DFT results

transition-state theory on optB88-vdW//r2SCAN+rVV10 run on amorphous Al2O3 with 7.2×10¹⁴ OH/cm², reaction O-H* + MoO2Cl2 → O-MoO2Cl* + HCl at a full inhibitor layer of isopropanol (bound by iPrOH + OH* → C3H7O* + H2O; 3.6 per nm²), 1.11 nm² surface unit cell, gas-phase pressure of 10 Pa (remark: not checked against measurements; one patch of a glass that a learned potential made; the slab has a lower form; with estimated vibrations) finished: activation energy for reaction out of the adsorbed state from the Arrhenius equation at 400 °C = 0.58 eV, log k (base 10, k in s⁻¹) for the surface reaction from the adsorbed state at 400 °C = 8.9, log10(k_rev/s⁻¹) at 400 °C = 11.8, log10 of the reactive uptake coefficient at 400 °C = -5.4
transition-state theory on optB88-vdW//r2SCAN+rVV10 run on non-crystalline Si3N4 with 4.3 surface NH2 and 4.3 surface NH per square nanometer, reaction [C6H4S]H* + RuO4 → [C6H4S]ORuO2(OH)* at a full inhibitor layer of benzenethiol (bound by PhSH + NH2* → C6H5S* + NH3; 3.4 per nm²), 1.16 nm² surface unit cell, gas-phase pressure of 10 Pa (remark: not checked against measurements; its edge-sharing tetrahedra may be unusually reactive; one patch of a glass that a learned potential made; the slab has a lower form; with estimated vibrations) finished: activation energy for reaction out of the adsorbed state from the Arrhenius equation at 250 °C = 0.67 eV, log k (base 10, k in s⁻¹) for the surface reaction from the adsorbed state at 250 °C = 5.5, log10(k_rev/s⁻¹) at 250 °C = -2.9, log10 of the reactive uptake coefficient at 250 °C = -6.8
transition-state theory on optB88-vdW//r2SCAN+rVV10 run on clean Cu(111) surface, reaction Ru(dmbd)(CO)3 → Ru(CO)3* + dmbd* (Ru(dmbd)(CO)3 = tricarbonyl(2,3-dimethylbutadiene)ruthenium) at a full inhibitor layer of 3-hexyne (bound by hexyne → C6H9* + ½ H2; 2.7 per nm²), less one molecule per cell,, 1.48 nm² surface unit cell, gas-phase pressure of 10 Pa (remark: not checked against measurements; an unconfirmed saddle; the inhibitors move aside, over an unknown barrier; with estimated vibrations) finished: activation energy for reaction out of the adsorbed state from the Arrhenius equation at 250 °C = 1.44 eV, log k (base 10, k in s⁻¹) for the surface reaction from the adsorbed state at 250 °C = -2.8, log10(k_rev/s⁻¹) at 250 °C = -2.7, log10 of the forward turnover frequency in s⁻¹ at 250 °C, neglecting the reverse reaction = -8.3
transition-state theory on r2SCAN+rVV10 run on amorphous SiO2 with 4.1×10¹⁴ OH/cm², reaction O-H* + Ru(chd)(CO)3 → O-Ru(CO)3(chd·H)* (Ru(chd)(CO)3 = tricarbonyl(1,3-cyclohexadiene)ruthenium), 1.45 nm² surface unit cell, gas-phase pressure of 10 Pa (remark: this method missed its lab check on sticking probabilities; an approximate top, which may be no true saddle; one patch of a glass that a learned potential made; the slab has a lower form) finished: activation energy for reaction out of the adsorbed state from the Arrhenius equation at 250 °C = 0.77 eV, log10 of the frequency factor for reaction of the adsorbed molecule in s⁻¹ at 250 °C = 13.4, log k (base 10, k in s⁻¹) for the surface reaction from the adsorbed state at 250 °C = 6.0, log10(k_rev/s⁻¹) at 250 °C = 8.9, log10 of the forward turnover frequency in s⁻¹ at 250 °C, neglecting the reverse reaction = -0.7
transition-state theory on optB88-vdW//r2SCAN+rVV10 run on clean Co(0001) surface, reaction CoCp2 → C10H9Co* + H* (by C-H scission; CoCp2 = bis(cyclopentadienyl)cobalt) at a full inhibitor layer of (dimethylamino)trimethylsilane (bound by SiMe3(NMe2) → SiC5H14N* + ½ H2; 2.0 per nm²), less one molecule per cell,, 1.47 nm² surface unit cell, gas-phase pressure of 10 Pa (remark: not checked against measurements; its electronic state is in doubt; with estimated vibrations) finished: activation energy for reaction out of the adsorbed state from the Arrhenius equation at 250 °C = 0.30 eV, log k (base 10, k in s⁻¹) for the surface reaction from the adsorbed state at 250 °C = 8.3, log10(k_rev/s⁻¹) at 250 °C = 4.8, log10 of the reactive uptake coefficient at 250 °C = 0.0
transition-state theory on optB88-vdW//r2SCAN+rVV10 run on clean Ru(0001) surface, reaction Ta(NMe2)5 → C10H29N5Ta* + H* (by C-H scission; Ta(NMe2)5 = pentakis(dimethylamido)tantalum) at a full inhibitor layer of bis(dimethylamino)dimethylsilane (bound by SiMe2(NMe2)2 → SiC6H17N2* + ½ H2; 1.9 per nm²), 1.57 nm² surface unit cell, gas-phase pressure of 10 Pa (remark: not checked against measurements; an unconfirmed saddle; the inhibitors move aside, over an unknown barrier; with estimated vibrations) finished: activation energy for reaction out of the adsorbed state from the Arrhenius equation at 250 °C = 1.45 eV, log k (base 10, k in s⁻¹) for the surface reaction from the adsorbed state at 250 °C = -4.4, log10 of the reactive uptake coefficient at 250 °C = -16.3
transition-state theory on optB88-vdW//r2SCAN+rVV10 run on bare TiN(100), reaction Ru(EtCp)2 → C14H17Ru* + H* (by C-H scission, on the surface's metal atoms; Ru(EtCp)2 = bis(ethylcyclopentadienyl)ruthenium) at a full inhibitor layer of butanal (bound by butanal → C4H7O* + ½ H2; 5.6 per nm²), less one molecule per cell,, 1.78 nm² cell, gas at 10 Pa (remark: not checked against measurements; a higher saddle may lie on the way; an unconfirmed saddle; with estimated vibrations) finished: activation energy for reaction out of the adsorbed state from the Arrhenius equation at 250 °C = 2.09 eV, log k (base 10, k in s⁻¹) for the surface reaction from the adsorbed state at 250 °C = -6.6, log10 of the reactive uptake coefficient at 250 °C = -18.2
transition-state theory on rev-vdW-DF2//r2SCAN+rVV10 run on amorphous TiO2 with 4.1×10¹⁴ OH/cm², reaction [C4H10O3P]H* + HfCl4 → [C4H10O3P]HfCl3* + HCl at a full inhibitor layer of butylphosphonic acid (bound by BuPO3H2 + OH* → PC4H10O3* + H2O; 3.4 per nm²), 1.46 nm² surface unit cell, gas-phase pressure of 10 Pa (remark: not checked against measurements; an unconfirmed saddle; one patch of a glass that a learned potential made; with estimated vibrations) finished: activation energy for reaction out of the adsorbed state from the Arrhenius equation at 250 °C = 0.87 eV, log k (base 10, k in s⁻¹) for the surface reaction from the adsorbed state at 250 °C = 4.8, log10 of the reactive uptake coefficient at 250 °C = -0.2
transition-state theory on ωB97M-V//r2SCAN+rVV10 run on amorphous HfO2 with 6.7×10¹⁴ OH/cm², reaction Hf(NEtMe)4 → HfC12H32N4(H)* (in which the surface's O-H bond parts, with what it took from the surface in brackets; Hf(NEtMe)4 = tetrakis(ethylmethylamido)hafnium) at a full inhibitor layer of butanethiol (bound by BuSH + OH* → C4H9S* + H2O; 3.3 per nm²), 1.19 nm² surface unit cell, gas-phase pressure of 10 Pa (remark: not checked against measurements; from a constrained structure, not a true saddle; one patch of a glass that a learned potential made; the top may be a constrained point on the way into the layer; with estimated vibrations) finished: activation energy for reaction out of the adsorbed state from the Arrhenius equation at 250 °C = 0.26 eV, log k (base 10, k in s⁻¹) for the surface reaction from the adsorbed state at 250 °C = 6.9, log10(k_rev/s⁻¹) at 250 °C = 1.4, log10 of the forward turnover frequency in s⁻¹ at 250 °C, neglecting the reverse reaction = -1.1
transition-state theory on optB88-vdW//r2SCAN+rVV10 run on clean W(110) surface, reaction HfCp(NMe2)3 → C11H22HfN3* + H* (by C-H scission; HfCp(NMe2)3 = (cyclopentadienyl)tris(dimethylamido)hafnium) at a full inhibitor layer of benzenethiol (bound by PhSH → C6H5* + S* + ½ H2; 2.0 per nm²), less one molecule per cell,, 1.48 nm² surface unit cell, gas-phase pressure of 10 Pa (remark: not checked against measurements; with estimated vibrations) finished: activation energy for reaction out of the adsorbed state from the Arrhenius equation at 250 °C = 0.50 eV, log k (base 10, k in s⁻¹) for the surface reaction from the adsorbed state at 250 °C = 8.3, log10(k_rev/s⁻¹) at 250 °C = 5.0, log10 of the reactive uptake coefficient at 250 °C = -1.9
transition-state theory on optB88-vdW//r2SCAN+rVV10 run on hydroxylated monoclinic ZrO2(-111), with 4.5 bridging OH per nm², reaction O-H* + Ru(EtCp)2 → O-Ru(EtCp)* + EtCpH (Ru(EtCp)2 = bis(ethylcyclopentadienyl)ruthenium) at a full inhibitor layer of (dimethylamino)trimethylsilane (bound by SiMe3(NMe2) + H* → SiC3H9* + C2H7N; 3.0 per nm²), less one molecule per cell,, 1.33 nm² cell, gas at 10 Pa (remark: not checked against measurements; with estimated vibrations) finished: activation energy for reaction out of the adsorbed state from the Arrhenius equation at 250 °C = 2.92 eV, log k (base 10, k in s⁻¹) for the surface reaction from the adsorbed state at 250 °C = -15.7, log10(k_rev/s⁻¹) at 250 °C = 6.8, log10 of the reactive uptake coefficient at 250 °C = -23.5
transition-state theory on r2SCAN+rVV10 run on clean Mo(110) surface, reaction pyrrole → C4H4N* + H* (by C-H scission), 1.12 nm² surface unit cell, gas-phase pressure of 10 Pa (remark: this method missed its lab check on sticking probabilities) finished: activation energy for reaction out of the adsorbed state from the Arrhenius equation at 250 °C = 0.74 eV, log10 of the frequency factor for reaction of the adsorbed molecule in s⁻¹ at 250 °C = 13.6, log k (base 10, k in s⁻¹) for the surface reaction from the adsorbed state at 250 °C = 6.5, log10(k_rev/s⁻¹) at 250 °C = 2.9, log10 of the reactive uptake coefficient at 250 °C = 0.0